First-principles data

Compound	Symmetry	Theory	Density of states within about 0.2 eV of the Fermi level [states/eV per atom]	Mean Fermi velocity [10⁵ m/s]
Ag	Fm-3m	rSCAN	0.257	14.72